* BiBa₂ [I4/mmm, tetragonal]: PBEsol atomic volume 43 Å3/atom